DFT results

Task: estimate the PET-OMAD-S (machine-learned potential) result for TaZrC (P3m1).
Answer: atomic volume 15.0 Å3/atom